Simulation summary

| Crystal | Space group | Case | Theory | Remark | Result |
|---|---|---|---|---|---|
| AlGaSc2N4 | Pm, monoclinic | neutral N vacancy defect (next to 1 Al, 2 Ga and 1 Sc), 32-atom cell, from the pure elements | DFT-HSE06 | doubtful: it includes the strain energy of another functional's geometry | E_form 3.77 eV |
| SnV2ZrSe8 | P2/m, monoclinic | - | HSE06+D3(BJ) | - | highest spin magnetic moment among all atomic sites 1.797 μ_B |
| Pt2Ta2ZrSe10 | P-3m1, trigonal | - | DFT (LDA) | - | density of states N(E) averaged over approximately EF ± 0.4 eV 0.315 states/eV per atom |
| 2H-tantalum diselenide | - | Ta-site Fe, 1 in 8 | r²SCAN+rVV10 | - | density of states N(E) averaged over approximately EF ± 0.4 eV 0.470 states/eV per atom; spin polarization P close to the Fermi level -10.42 %; total spin magnetic moment of the cell 0.804 μ_B; highest spin magnetic moment among all atomic sites 1.484 μ_B |